DFT results

orthorhombic Rb$_{2}$Se$_{2}$S (Cmc2$_{1}$, No. 36)
functional: r2SCAN with spin–orbit coupling
VB spin splitting: 1 meV
spin-splitting parameter α of the valence band: 0.05 eV Å
spin-orbit-induced spin splitting in the conduction band: 0.00 meV
spin-splitting coefficient α$_{CB}$: 0.20 eV Å